| crystal | system | theory | shortest interfacial C–Hf bond, adsorbate C to surface Hf [Å] | shortest interfacial H–Hf bond, adsorbate H to surface Hf [Å] | max. C-C bond length (adsorbate) [Å] |
|---|---|---|---|---|---|
| MeCpH adsorbed on Hf/N-terminated HfN(100) | MeCpH: 1-methylcyclopentadiene | rev-vdW-DF2 | 2.40 | 2.23 | 1.57 |